TaMo [Pm3̄m, No. 221], (110) face / r²SCAN / E_vac − EF 4.67 eV
ReMn₂B [Cmcm, No. 63], (130) face / r²SCAN / E_vac − EF 4.83 eV
Fe₃Cu [Fm3̄m, No. 225], (211) face / r²SCAN / E_vac − EF 4.24 eV
YMoN₂ [Pnma, No. 62], (012) face / r²SCAN / E_vac − EF 3.66 eV